PBEsol ΔSCF on HSE06 geometries run on As-terminated In0.5Ga0.5As(001) capped with Al2O3, O atom (bonded to 3 Al at 1.72 to 1.93 Å; 4.1 Å from the defect's centre; 3.3 Å into the amorphous Al2O3 from the interface) at an O vacancy (charge 0; 2.8 Å into the amorphous Al2O3 from the interface) in a stack (remark: atoms' shifts narrowly missed their lab check; one small model of the interface; the alloy is an ordered stand-in) finished: core-level O 1s binding-energy shift (relative to the same atom without the defect) = -0.25 eV, initial-state part of the O 1s shift (relative to the same atom without the defect) = -0.45 eV, final-state (screening) part of the O 1s shift (relative to the same atom without the defect) = 0.20 eV
DFT-HSE06 run on tellurantimony (Sb2Te3), ruthenium incorporated on the antimony sublattice, with the pure elements as reservoirs (remark: an unsure finite-size correction; a hybrid suits this metal reservoir poorly; not checked against measurements) finished: formation energy with Fermi level at valence band top (charge -1) = -0.02 eV
binary-encounter-Bethe (BEB) theory on G0W0 levels//ωB97X-D3(BJ) run on gaseous Ta(NH2)3, name: triamidotantalum (remark: not checked against measurements) finished: total electron-impact ionization cross section at 8 eV = 1.51 Å², total electron-impact ionization cross section at 10 eV = 2.50 Å², total electron-impact ionization cross section at 12 eV = 3.90 Å², total electron-impact ionization cross section at 15 eV = 5.89 Å², total electron-impact ionization cross section at 20 eV = 9.01 Å², total electron-impact ionization cross section at 30 eV = 12.9 Å²
r²SCAN+rVV10 with HSE06 band edges run on Ge4 S3 Se1 in P-1, tin incorporated on the sulfur sublattice, an ordered alloy, on the 2i site with 3 Ge neighbours at a mean 2.43 Å (remark: a charge may not be stable; such peaks were too low in GaN) finished: emission peak if radiative (hole capture at charge -1) = 0.57 eV
RPBE//r²SCAN+rVV10 run on 5-fold site on the ScF3(100) surface, reaction Sc* + 3 F* + 3 CH3COOH(g) → Sc vacancy + Sc(CH3COO)3(g) + 3 HF(g) at a top Sc atom (originally bonded to 5 F), 1.62 nm² cell (remark: r2SCAN+rVV10 missed its lab check on which materials etch; includes a rearrangement of the surface; the vacancy's form may be peculiar to r2SCAN+rVV10) finished: overall reaction energy per atom removed = 4.71 eV
r²SCAN ΔSCF run on m-ZrO2, beryllium incorporated on the zirconium sublattice, charge 0, atom: Be with 3 O at 1.54 to 1.61 Å and 1 Zr at 2.79 Å, part of the defect (remark: such values missed their lab check, which had only other elements; metastable, as the same atoms form a lower defect) finished: core-level Be 1s binding-energy shift (relative to Be on Zr's site at charge -2) = 0.77 eV
r²SCAN-D4/SMD//B3LYP-D4 run on hydrolytic cleavage of the germanium–silicon bond of the SiGe model compound Ge(SiH3)3-SiH3 by H3O⁺ in aqueous acid, 3 further explicit waters, etchant at 1 mol/L, dissociative path (remark: this method missed its lab check; ωB97M-V's barriers for Ge and SiGe are far above those from measured etch rates) finished: Gibbs energy barrier at 25 °C (largest rise from the reactants or any minimum reached first) = 200.6 kJ/mol, log10 of the Eyring rate per bond in s⁻¹ (25 °C, 1 mol/L of etchant) = -22.3
rev-vdW-DF2//r²SCAN+rVV10 run on initially bare Al(100), after adsorbing 6.3 S per nm², 1.27 nm² cell (remark: a rebuilt layer, which a real surface needn't reach; r2SCAN+rVV10 missed its lab check on level shifts) finished: work function = 4.93 eV, change in work function from the unmodified surface = 0.49 eV
r²SCAN+rVV10 run on silicon-rich hydrogenated amorphous silicon nitride (SiN:H) with 13% H (modelled as Si52N56H16), reaction Si-H + NH3 → Si-NH2 + H2 of one molecule with one Si-H bond, at one 1.49 Å bond picked for a low transition state, with the attacked Si bonded to 2 H and 2 N, and the leaving H to 1 Si (remark: the glass is a bond-switching model; other bonds change too) finished: zero-point correction to the transition-state energy (relative to the free gas and the empty glass) = 0.00 eV
DFT-r2SCAN run on Ir in Fm-3m, unsupported (111) film with a thickness of 3.11 nm, made, 14 atomic layers, with 7.8 N atoms/nm² adsorbed in an ordered layer on the top face, 300 K, current along [10-1], by projection on atomic spheres (remark: the adsorbed layer is unstable against desorbing as molecules) finished: share of the ballistic conductance carried by surface states (over 75% of their weight within 5 Å of the surface) = 0.0 %
r²SCAN+rVV10 run on antipolar orthorhombic (Pbca) Hf0.5Zr0.5O2 with Se on 6.25% of the anion sites, stress-free, one quasi-random Hf16Zr16O60Se4 cell (remark: the antipolar phase is strongly distorted) finished: mean Bader charge of Hf = 2.70 e, mean Bader charge of Zr = 2.62 e, mean Bader charge of O = -1.35 e, mean Bader charge of Se = -1.05 e
LAK on r²SCAN geometries run on am-Ga2O3, Ga atom (neighbours O at 1.82, 1.84 and 1.87 Å; H at 1.53 Å; nearest metal Ga at 3.05 Å; 1.53 Å from the defect) at an O vacancy holding one H (charge -1; as H on metal; the missing O was bonded to 3 Ga; nearest metals Ga at 1.9 Å, Ga at 1.9 Å, Ga at 2.0 Å, Ga at 2.6 Å and Ga at 3.2 Å) (remark: such values missed their lab check; a learned potential made the glass; metals trap two of the electrons) finished: quadrupole coupling C_Q of ⁷¹Ga = -23.3 MHz, field-gradient asymmetry η = 0.49
PBEsol on rescaled r²SCAN geometries run on Mo3 Si1 in Pm-3n, unsupported (110) film with a thickness of 1.12 nm, made, 13 atomic layers, both faces Si-terminated, 300 K, current along [001] (remark: not checked against measurements) finished: ballistic conductance per width = 8.21 G₀/nm, ballistic conductance per cross-sectional area = 0.569 ×10¹⁵ S/m², ratio to the bulk's ballistic conductance per area = 0.702, ratio to the bulk's conductivity (at the same constant relaxation time) = 0.468
HSE06 on r²SCAN+rVV10 geometries run on ZB Al0.75Sc0.25N containing 8.33% calcium and 8.33% zirconium (cation basis), stress-free, one quasi-random Al28Sc12Zr4Ca4N48 cell (remark: not checked against measurements) finished: highest filled level relative to the wurtzite phase's (aligned at the anions) = -0.14 eV, lowest empty level relative to the wurtzite phase's (aligned at the anions) = -0.26 eV
r²SCAN+rVV10 run on (001)-oriented tetragonal SrTiO3 with a clean TiO2-terminated surface, etch step CCl4(g) → CCl3 (on 2 Ti) + Cl (on 1 Ti), where the CCl3 is held only through its Cl, with no bond from its C to the surface (CCl4 breaking its C-Cl bond), 1.21 nm² cell (remark: the saddle may be that of another motion) finished: zero-point correction to the activation barrier (from the adsorbed state) = -0.06 eV, zero-point correction to the transition-state energy (relative to the separated reactants) = -0.04 eV
PBE0-D3(BJ) on r²SCAN+rVV10 geometries run on As2Se3 in non-crystalline form, one He atom, at one cell's bottleneck, centred 1.68 Å from the nearest atom of the undisturbed glass, closest contact He to As 2.70 Å (remark: not checked against measurements; a learned potential made the glass; a lower path may be missing) finished: barrier to permeation (highest point of the easiest path through the glass, relative to the free gas) = 0.56 eV, barrier to diffusion (highest point of the easiest path through the glass, relative to the lowest site) = 0.56 eV
HSE06 (partly with r²SCAN force constants) + T-matrix and Boltzmann transport run on 3C-SiC, iron incorporated on the silicon sublattice, charge +2, 2 unpaired electrons, no free-carrier scattering, 1e20 defects/cm³ (remark: the same calculation in r2SCAN missed its lab check on dopants that give free carriers; leaves out scattering by the defect's spin or reorientation; from a small supercell, whose images affect the defect strongly) finished: mean phonon-defect scattering rate from the mass change alone (2 THz) = 0.070 ns⁻¹, mean phonon-defect scattering rate from the mass change alone (3 THz) = 0.42 ns⁻¹, mean phonon-defect scattering rate from the mass change alone (4 THz) = 1.7 ns⁻¹, mean phonon-defect scattering rate from the mass change alone (6 THz) = 21 ns⁻¹, mean phonon-defect scattering rate from the mass change alone (8 THz) = 96 ns⁻¹, mean phonon-defect scattering rate from the mass change alone (12 THz) = 41 ns⁻¹
r²SCAN ΔSCF run on MgO in Fm-3m, Nb on Mg's site, charge +3, atom: O with 1 Nb at 1.99 Å and 5 Mg at 2.18 to 2.29 Å, 2.0 Å from the defect (remark: such values missed their lab check) finished: core-level O 1s binding-energy shift (relative to the perfect crystal) = 2.26 eV, initial-state part of the O 1s shift (relative to the perfect crystal) = 2.83 eV, final-state (screening) part of the O 1s shift (relative to the perfect crystal) = -0.57 eV
TASK on r²SCAN geometries run on AlAs (F-43m) with Ge on 6.25% of the Al sites (1.4×10²¹ cm⁻³), periodic array of neutral dopants, at the undoped r2SCAN lattice, no spin-orbit coupling (remark: not checked against measurements) finished: share of the conduction band edge on Ge = 8.2 %, spin splitting of the conduction band edge (minority minus majority) = 0.067 eV
r²SCAN+rVV10//rev-vdW-DF2 run on bond scission in adsorbed SiBr2I2 yielding SiBr2I* + I* on the Si/Ti-terminated (131) plane of the C54 polymorph of TiSi2 (Miller indices for a < b < c) (remark: the same calculation in rev-vdW-DF2 missed its lab check; it probably has a faster way to split; a reactant or product has no intact minimum; further bonds break past the saddle) finished: energy of the transition state relative to the gas-phase reactant = -2.63 eV
HSE06 on r²SCAN geometries run on α-cristobalite SiO2(101) with a single-silanol density of 4.9 nm⁻², plus 4.9 HCl/nm², recoil ejection of HCl from the surface, kick along the outward normal to the group HCl as a whole, which has no covalent bonds to the surface and whose H lies 0.34 Å below the highest atom, 1.63 nm² cell at 0 K (remark: not checked against measurements) finished: frozen-atom removal energy (to take neutral HCl far away with every atom frozen) = 0.53 eV
r²SCAN with half a core hole run on amorphous oxide of Ga and Zn in the atomic ratio 1:5, O atom (neighbours Zn at 1.84 Å (which has 3 O), Zn at 1.89 Å (4 O), Zn at 1.94 Å (4 O); 2.89 Å from the defect) at an O vacancy (charge 0; the missing O was bonded to 1 Ga and 2 Zn; nearest metals Ga at 1.6 Å, Zn at 1.7 Å, Zn at 2.4 Å, Zn at 2.8 Å and Zn at 2.8 Å), 1 eV broadening, energy scale calibrated to ZnO's measured peak (remark: such values missed their lab check; a learned potential made the glass) finished: onset of the O K-edge absorption (where the cross-section reaches 0.25 Mb) = 531.05 eV, centroid of the O K-edge absorption (over 528 to 548 eV) = 538.67 eV, peak energy of the O K-edge absorption (1st of 2 peaks) = 536.5 eV, peak energy of the O K-edge absorption (2nd of 2 peaks) = 544.6 eV
r²SCAN+rVV10 run on non-polar orthorhombic (Pbcn) HfO2 with La on 12.5% of the cation sites and compensating vacancies on 3.12% of the O sites, clamped to the polar phase's (001) plane at -2% biaxial strain, in its own lowest orientation, one quasi-random Hf28La4O62 cell (remark: not checked against measurements) finished: shortest edge of the pseudocubic cell = 4.992 Å, middle edge of the pseudocubic cell = 5.163 Å, longest edge of the pseudocubic cell = 5.545 Å
r²SCAN+rVV10 run on H-terminated Si(110) (apart from the reaction site), band of the bend of GeH bonded to Ge and two Si (2 modes per cell) at the reacting site after the step GeH4(g) → GeH3* + H* (at two bonded surface atoms (bare Ge and bare Ge)), 1.3 nm² cell (remark: the product may have lower forms) finished: harmonic wavenumber of the band's lowest mode = 573 cm-1, harmonic wavenumber of the band's highest mode = 581 cm-1